DFT results

The removal of one surface atom as GeO(g) on Ge(110), with one H on each top Ge atom, after adsorbing 0.7 O per nm² (1.36 nm² cell) was studied in r2SCAN+rVV10 (remark: not checked against measurements; an upper bound), where its E$_{removal}$ (easiest site found, any ligands from the surface) equals 3.53 eV. Within rev-vdW-DF2//r2SCAN+rVV10, the removal of one surface atom as SiH4(g) on H-passivated 4H-SiC(0001), one H on each outermost Si, after 12.2 H per nm² have been taken up (0.98 nm² cell) (remark: not checked against measurements; a rebuilt layer, which a real surface needn't reach; an upper bound; on the hexagonally stacked one of this polytype's two terraces) is found to have an E$_{removal}$ (easiest site found, any ligands from the surface) of 0.49 eV. Within RPBE//r2SCAN+rVV10, the removal of one surface atom as GeH2(g) on Si$_{0.5}$Ge$_{0.5}$(100)-(2×1) with one H per dimer atom, after taking up 3.3 HCl per nm² (1.23 nm² cell) (remark: not checked against measurements; a rebuilt layer, which a real surface needn't reach; an upper bound; one random arrangement of the alloy) is found to have an E$_{removal}$ (easiest site found, any ligands from the surface) of 1.90 eV. Within RPBE//r2SCAN+rVV10, the removal of one surface atom as WF5(g) on W(110) + 0.5 ML O (2×1, 3-fold hollow) + 14.2 F(ads) per nm² (1.13 nm² cell) (remark: not checked against measurements; a rebuilt layer, which a real surface needn't reach; an upper bound) is found to have an E$_{removal}$ (easiest site found, any ligands from the surface) of 1.32 eV. Within r2SCAN+rVV10, the removal of one surface atom as NbF2(g) on initially bare NbN(100) after substitution of 5.2 N per nm², each by 3 F (0.78 nm² cell) (remark: not checked against measurements; a rebuilt layer, which a real surface needn't reach; an upper bound; the slab may be too thin) is found to have an E$_{removal}$ (easiest site found, any ligands from the surface) of 5.30 eV. The removal of one surface atom as Ir(g) on Ir(100) + 13.6 S/nm² (adsorbed on the bare surface) (1.18 nm² cell) was studied in r2SCAN+rVV10 (remark: not checked against measurements; a rebuilt layer, which a real surface needn't reach; an upper bound), where its E$_{removal}$ (easiest site found, any ligands from the surface) equals 7.76 eV. The removal of one surface atom as TaF5(g) on clean (100) surface of cubic TaN after uptake of 7.8 F atoms/nm² (0.77 nm² cell) was studied in rev-vdW-DF2//r2SCAN+rVV10 (remark: not checked against measurements; an upper bound; r2SCAN+rVV10's magnetism here may be an artefact; the starting surface has a lower form), where its E$_{removal}$ (easiest site found, any ligands from the surface) equals 4.07 eV. The removal of one surface atom as Au(g) on initially bare Au(111), after adsorbing 6.9 Cl per nm² (0.87 nm² cell) was studied in RPBE//r2SCAN+rVV10 (remark: not checked against measurements; a rebuilt layer, which a real surface needn't reach; an upper bound), where its E$_{removal}$ (easiest site found, any ligands from the surface) equals 2.35 eV. The removal of one surface atom as RhCl3(g) on Rh(111) + 8.0 Cl/nm² (adsorbed on the bare surface) (0.75 nm² cell) was studied in rev-vdW-DF2//r2SCAN+rVV10 (remark: not checked against measurements; an upper bound; r2SCAN+rVV10's magnetism here may be an artefact), where its E$_{removal}$ (easiest site found, any ligands from the surface) equals 5.43 eV. The removal of one surface atom as Al(g) on initially bare Al(100), after adsorbing 6.3 S per nm² (1.27 nm² cell) was studied in r2SCAN+rVV10 (remark: not checked against measurements; a rebuilt layer, which a real surface needn't reach; an upper bound), where its E$_{removal}$ (easiest site found, any ligands from the surface) equals 4.47 eV. Within rev-vdW-DF2//r2SCAN+rVV10, the removal of one surface atom as CO(g) on diamond(111), with one H on each top C atom, after adsorbing 18.3 O per nm² (0.88 nm² cell) (remark: not checked against measurements; an upper bound) is found to have an E$_{removal}$ (easiest site found, any ligands from the surface) of 5.89 eV. Within rev-vdW-DF2//r2SCAN+rVV10, the removal of one surface atom as Nb(g) on initially bare Nb(110), after adsorbing 19.6 N per nm² (0.92 nm² cell) (remark: not checked against measurements; an upper bound) is found to have an E$_{removal}$ (easiest site found, any ligands from the surface) of 8.26 eV. The removal of one surface atom as CuCl(g) on initially bare Cu$_2$O(111) surface at HCl coverage of 2.4 nm⁻² (1.24 nm² cell) was studied in HSE06//r2SCAN+rVV10 (remark: not checked against measurements; a rebuilt layer, which a real surface needn't reach; an upper bound), where its E$_{removal}$ (easiest site found, any ligands from the surface) equals 2.78 eV. Within HSE06//r2SCAN+rVV10, the removal of one surface atom as H2O(g) on initially bare α-MoO3(010), after adsorbing 1.5 HCl per nm² (1.29 nm² cell) (remark: not checked against measurements; an upper bound; the slab may be too thin) is found to have an E$_{removal}$ (easiest site found, any ligands from the surface) of 1.17 eV. The removal of one surface atom as NH3(g) on β-Si$_3$N$_4$(0001) terminated with 6.0 OH and 6.0 NH per nm², at an adsorbed HF coverage of 1.3 per nm² (1.50 nm² cell) was studied in HSE06//r2SCAN+rVV10 (remark: not checked against measurements; a rebuilt layer, which a real surface needn't reach; an upper bound; the starting surface has a lower form), where its E$_{removal}$ (easiest site found, any ligands from the surface) equals 0.55 eV. The removal of one surface atom as SiI4(g) on initially bare Si(111), with adatoms and rest atoms (2×2), after adsorbing 7.8 I per nm² (1.53 nm² cell) was studied in RPBE//r2SCAN+rVV10 (remark: not checked against measurements; a rebuilt layer, which a real surface needn't reach; an upper bound), where its E$_{removal}$ (easiest site found, any ligands from the surface) equals 0.39 eV. Within r2SCAN+rVV10, the removal of one surface atom as RuBr3(g) on Ru(10$\bar{1}$0) + 13.1 Br/nm² (adsorbed on the bare surface) (0.92 nm² cell) (remark: not checked against measurements; a rebuilt layer, which a real surface needn't reach; an upper bound; r2SCAN+rVV10's magnetism here may be an artefact) is found to have an E$_{removal}$ (easiest site found, any ligands from the surface) of 2.83 eV. Within r2SCAN+rVV10, the removal of one surface atom as ZrO2(g) on initially clean ZrN(100) after adsorption of 2.4 O atoms per nm² (0.84 nm² cell) (remark: not checked against measurements; a rebuilt layer, which a real surface needn't reach; an upper bound) is found to have an E$_{removal}$ (easiest site found, any ligands from the surface) of 7.21 eV. The removal of one surface atom as VCl4(g) on initially bare VN(100) after substitution of 6.0 N per nm², each by 3 Cl (0.67 nm² cell) was studied in RPBE//r2SCAN+rVV10 (remark: not checked against measurements; a rebuilt layer, which a real surface needn't reach; an upper bound; its electronic state is in doubt), where its E$_{removal}$ (easiest site found, any ligands from the surface) equals 0.57 eV. Within r2SCAN+rVV10, the removal of one surface atom as Ag(g) on Ag(111) + 13.9 Br/nm² (adsorbed on the bare surface) (0.86 nm² cell) (remark: not checked against measurements; a rebuilt layer, which a real surface needn't reach; an upper bound) is found to have an E$_{removal}$ (easiest site found, any ligands from the surface) of 3.04 eV. Within rev-vdW-DF2//r2SCAN+rVV10, the removal of one surface atom as Co(g) on CoSi$_2$(111) with Si–Co–Si trilayer termination and 16.4 Br atoms nm⁻² adsorbed on the initially clean surface (1.10 nm² cell) (remark: not checked against measurements; a rebuilt layer, which a real surface needn't reach; an upper bound; r2SCAN+rVV10's magnetism here may be an artefact) is found to have an E$_{removal}$ (easiest site found, any ligands from the surface) of 5.94 eV. The removal of one surface atom as PdO(g) on Pd(111) + 3.8 O/nm² (adsorbed on the bare surface) (0.79 nm² cell) was studied in rev-vdW-DF2//r2SCAN+rVV10 (remark: not checked against measurements; an upper bound; its electronic state is in doubt; r2SCAN+rVV10's magnetism here may be an artefact), where its E$_{removal}$ (easiest site found, any ligands from the surface) equals 5.77 eV. Within rev-vdW-DF2//r2SCAN+rVV10, the removal of one surface atom as GaF3(g) on HF-modified GaN(0001) (5.7 HF adsorbed per nm², top Ga initially 75% NH$_2$-capped and 25% NH$_3$-capped) (1.05 nm² cell) (remark: not checked against measurements; an upper bound; the polar slab has an unscreened field) is found to have an E$_{removal}$ (easiest site found, any ligands from the surface) of 5.02 eV. The removal of one surface atom as SrF2(g) on SrO-terminated (001) surface of tetragonal SrTiO$_3$, bare before adsorbing 5.0 HF per nm² (1.21 nm² cell) was studied in rev-vdW-DF2//r2SCAN+rVV10 (remark: not checked against measurements; a rebuilt layer, which a real surface needn't reach; an upper bound), where its E$_{removal}$ (easiest site found, any ligands from the surface) equals 4.02 eV.